| formula | space group | case | theory | remark | result |
|---|---|---|---|---|---|
| gas-phase reaction of IrCl3 with HI giving the oxidative-addition product IrHCl3I | - | - | transition-state theory with Eckart tunneling on ωB97M-V//ωB97X-D3(BJ) | this method missed its lab check on rates; overstated, as the saddle lies below the reactants; may be far slower at low pressure; strong spin-orbit coupling is left out | log10 k at 100 °C (high-pressure limit, k in cm³ molecule⁻¹ s⁻¹) -9.7; log10 k at 200 °C (high-pressure limit, k in cm³ molecule⁻¹ s⁻¹) -10.1; log10 k at 300 °C (high-pressure limit, k in cm³ molecule⁻¹ s⁻¹) -10.5; log10 k at 400 °C (high-pressure limit, k in cm³ molecule⁻¹ s⁻¹) -10.8 |
| GaAl3P4 | P-43m | Pb on Ga's site, an ordered alloy | DD-RSH-CAM | spin-orbit coupling matters here, and is left out; this method missed its lab check | (1+/0) donor level above the valence band 1.92 eV; (1+/0) donor level below the conduction band 0.54 eV; (0/1-) acceptor level above the valence band 2.27 eV; (0/1-) acceptor level below the conduction band 0.19 eV |
| reaction Ti(CH3)Cl3* + H* → TiCl3* + CH4* on Si/Ti-terminated C54-TiSi2(131) (axes a < b < c) | - | - | rev-vdW-DF2 | this method missed its lab check | activation barrier with respect to the separately adsorbed reactants 0.79 eV |
| As vacancy with added H near the Al2O3/In-terminated InAs(001) interface | - | InAs side, 2.0 Å from interface 1, i.e. the upper (001) face of InAs with cation termination meeting Al2O3 | HSE | one site in one model; one charge is only metastable; includes a wider rearrangement of the stack; its depth differs with its charge; this method missed its lab check | ε(+2/+1) − E_VBM, InAs 0.80 eV; ε(0/-1) − E_VBM, InAs 1.21 eV |
| Al(C2H5)2(acac) adsorbed on Al-terminated Ni2Al3(10-11) | - | acac: acetylacetonate | detailed balance with unit sticking on r2SCAN+rVV10//rev-vdW-DF2 | the same calculation in rev-vdW-DF2 missed its lab check on binding energies | base-10 logarithm of the desorption rate constant in s⁻¹ at 200 °C -11.3; base-10 logarithm of the desorption rate constant in s⁻¹ at 300 °C -5.8; base-10 logarithm of the desorption rate constant in s⁻¹ at 400 °C -1.9 |
| Al(CH3)2Cl(a) → Al(CH3)2(a) + Cl(a) on Al-terminated Al3Ta(110) predosed to a coverage of 17.9 Ta atoms/nm² | - | simulation cell of 1.4 nm² in the surface plane | rev-vdW-DF2 | this method missed its lab check on clean surfaces' barriers; no saddle was found on the path | highest energy on the proposed pathway, relative to the vapor-phase reactant -3.29 eV |
| unsupported (101) nanosheet comprising 6 cationic layers of t-ZrO2 (P42/nmc) | - | indexed on a 3.6 × 3.6 × 5.2 Å cell, with 2 H2O taken up on each face, doped with 1 Si for Zr per 45 Å² cell, dopants in the second cation layer | LDA on r2SCAN+rVV10 geometries | not checked against measurements | energy of solution of silicon from α-cristobalite, releasing monoclinic ZrO2 -0.010 eV per Si |
| reaction Ti(N(CH3)2)2Cl2* → Ti(CH3NCH2)(N(CH3)2)Cl2* + H* on Al-terminated Al3Ti(110) precovered with 2.9 N(CH3)2 per nm² | - | simulation cell of 1.4 nm² in the surface plane | harmonic transition-state theory on r2SCAN+rVV10//rev-vdW-DF2 | the same calculation in rev-vdW-DF2 missed its lab check on clean surfaces' barriers; may include the slab's own magnetism; the program warned about an electronic state; the layer rearranges into a higher form than its reference, and a lower one may exist; may be too fast, as any rise to the separated fragments isn't counted | log10 of the reactive sticking coefficient at 300 °C, neglecting site blocking by the layer -13.2 |
| diamond-cubic Ge | - | gallium–hydrogen complex (Ga_Ge–H_i), lowest formation energy configuration for each q | DD-r2SCAN | - | P_min (q = 0), lowest principal value of the elastic dipole tensor P_ij (P > 0 for expansion) 4.1 eV; intermediate eigenvalue of the elastic dipole tensor in charge state 0 (positive for lattice expansion) 4.1 eV; largest principal value of the elastic dipole tensor in charge state 0 (positive for lattice expansion) 7.1 eV |
| ordered Hf0.5Zr0.5O2 | Pc | lanthanum–tungsten complex (La_Zr–W_Hf), +1 charge state, polar o-phase, Hf and Zr ordered on alternate (001) planes | r²SCAN | - | Bader charge on a single O atom at 3.7 Å from the defect centre, the higher of 2 distinct values there -1.23 e; Bader atomic charge at a single O site (distance to defect centre: 3.9 Å) -1.32 e; Bader atomic charge at a single O site (distance to defect centre: 4.2 Å) -1.33 e |
| additional yttrium atom in the amorphous TiN matrix | - | starting positions at the largest voids, after relaxation, mean over sites | PBEsol on r2SCAN geometries | the same calculation in r2SCAN missed its lab check; a learned potential made the glass; single hops understate the barrier to diffusion | migration barrier of the lowest-energy single hop, relative to its starting site 2.20 eV |
| theta-Al2O3 | - | gallium–hafnium complex (Ga_Al–Hf_Al), charge 0, spin 1/2, on the Al site with 4 O at a mean 1.77 Å and the Al site with 6 O at a mean 1.93 Å, about C1 symmetry, nucleus: Hf with 6 O at 2.02 to 2.25 Å, part of the defect and with the most spin | r2SCAN on HSE06 geometries | this charge is never the stable one | spin density integrated over the atom's Voronoi cell 0.315 electrons |
| amorphous ternary oxide containing gallium and zinc in a mole ratio of 1 to 1 | - | O atom (bonded to 1 Ga and 3 Zn; 3.85 Å from the defect) at an O vacancy with one H 2.2 Å away (charge -1; as H on metal; the missing O was bonded to 1 Ga and 3 Zn; the metals nearest to the vacant site are Ga at 1.5 Å, Zn at 1.7 Å, Zn at 1.8 Å, Zn at 2.0 Å and Ga at 3.3 Å) | r²SCAN | not checked against measurements; a learned potential made the glass; metals trap two of the electrons; without the cell's charged background, about 0.2 eV higher per unit of positive charge; with the core hole its sign may differ | initial-state contribution to the O 1s binding energy shift from the average over O atoms in the defect-free film 0.35 eV; defect-induced initial-state shift in the O 1s binding energy of the same atom 0.08 eV |
| a single Ni adatom at a B step (with a triangular microfacet) of Au(111) | - | - | r2SCAN+rVV10 | the adatom is metastable, as it's lower once it enters or rearranges the surface | relative energy of the lower-edge step site (terrace = 0) -0.711 eV |
| zinc-blende ZnS | F-43m | aluminum–hydrogen complex (Al_Zn–H_i), charge 0, C3v symmetry, local vibrational mode: the 4th highest of 5, in a phonon gap | r²SCAN | its lab check passed, but had no case like this | harmonic frequency shift Δω for ³⁴S substituting for one ³²S at a distance of 2.58 Å from the defect's aluminum -1.8 cm-1 |
| SiHCl2 adsorbed on Si-terminated TaSi2(10-12) precovered with 7.9 Br per nm² | - | 1.53 nm² cell | RPBE//rev-vdW-DF2 | the same calculation in rev-vdW-DF2 missed its lab check on clean surfaces; the surface itself rearranges; the layer rearranges into a higher form than its reference, and a lower one may exist; the layer has a lower arrangement that the search missed; may include a further rebuilding of the surface | formation energy taking HCl(g), SiH4(g) and H2(g) as reference states 0.29 eV |
| amorphous mixed oxide of indium, gallium and zinc in the atomic proportions 1:3:2 | - | In atom (neighbours O at 2.02, 2.15, 2.15 and 2.61 Å; nearest metal Ga at 2.94 Å; 2.02 Å from the defect) with the most spin in its sphere at an O vacancy with one H 2.4 Å away (charge 0; as H on metal; the missing O was bonded to 2 In, 1 Ga and 1 Zn; the metals nearest to the vacant site are In at 2.0 Å, In at 2.1 Å, Ga at 2.2 Å, Zn at 2.5 Å and Zn at 3.6 Å) | HSE06 on r2SCAN geometries | a learned potential made the glass; this form is never the stable one in HSE06 | s-like net spin within the atom's PAW radius 0.164 electrons; p spin population ρ_p inside the atom's PAW sphere 0.089 electrons; n_d↑ − n_d↓ in the atom's PAW sphere 0.004 electrons |
| additional ruthenium atom in the amorphous SnO2 matrix | - | Fermi level at the middle of the band gap | r2SCAN+rVV10 on r2SCAN geometries | not checked against measurements; a learned potential made the glass; the cell was lower at charge +1, +2, +3 and +4, which isn't counted; charge or spin leaves the guest in some cells | energetically favored charge state 0.00 e |
| CuCl2 (001) | - | reaction Cu* + 2 Cl* + Hdmae(g) → Cu vacancy + CuCl(dmae)(g) + HCl(g) (dmae = 2-dimethylaminoethoxide) at a top Cu atom (originally bonded to 4 Cl), lateral cell area of 1.67 nm² | RPBE//r2SCAN+rVV10 | r2SCAN+rVV10 missed its lab check on which materials etch; a lower magnetic state may exist; its electronic state is in doubt | overall energy of reaction per atom etched 1.40 eV |
| c-BN | - | interstitial cobalt, most stable configuration on the diffusion path | HSE | a rival form or path lies close; not checked against measurements | relaxation volume at charge +1, Fermi level at the top of the valence band 13.8 Å³; charge-state +1 relaxation volume, Fermi level pinned to the conduction band edge 14.4 Å³ |
| amorphous In-Ga-Zn oxide (In:Ga:Zn = 2:3:1) | - | O atom (bonded to 2 Ga and 1 Zn; 1.67 Å from the defect) at interstitial H (charge +1; as a hydroxyl; nearest metals Ga at 2.5 Å, Ga at 2.6 Å, Ga at 2.6 Å, Zn at 2.7 Å and In at 2.8 Å) | r²SCAN | not checked against measurements; a learned potential made the glass; without the cell's charged background, about 0.2 eV higher per unit of positive charge; with the core hole its sign may differ | initial-state contribution to the O 1s binding energy shift from the average over O atoms in the defect-free film 0.40 eV; defect-induced initial-state shift in the O 1s binding energy of the same atom 0.46 eV |
| interfacial Ti in the Mo(110)/Si3N4(0001) coincidence interface (beta polymorph of Si3N4) | - | Γ = 1/1.05 atoms/nm², 15:2 interface supercell, twisted by 19.5°, Si3N4 lattice strained 3.6% and 1.5% | r²SCAN | this method missed its lab check; an idealized interface, with no sites tried inside the Si3N4; the fracture surfaces are metastable; the parted face has a broken bond, near which the guest sits; includes a transfer of charge that parted faces wouldn't have | Rice-Wang ΔW_sep per solute, solute retained on the cleaved Si3N4 surface (< 0 embrittling) -2.00 eV; change in work of separation per unit area, solute on the Si3N4 fracture surface -0.30 J m⁻² |
| OH/H-terminated GaAs(110) (one OH on each surface Ga, one H on each surface As) | - | band of the antisymmetric Mo-O stretch of O bonded to Mo (one mode per cell) at the reacting site after the step O-H* + MoO2Cl2 → O-MoO2Cl* + HCl, lateral cell size 1.4 nm² | r2SCAN+rVV10 | the product may have lower forms | harmonic frequency ω 955 cm-1; harmonic frequency ω of the deuterated analog (D for H) 952 cm-1 |
| rhombohedral LaAlO3 | R-3c | nitrogen replacing oxygen, net spin moment: 0 μB for charge +3, 1 μB for charge +2, metastable defect configuration for charge +3 | HSE | a lower electronic state was found; one charge is never the lowest (negative U); one vibration describes it poorly; such values missed their lab check | HR factor, q = +3, starting at the q = +2 geometry 27; effective harmonic phonon energy of the q = +3 potential energy curve in the +3/+2 configuration coordinate diagram 48 meV; effective harmonic phonon energy of the q = +2 potential energy curve in the +3/+2 configuration coordinate diagram 32 meV |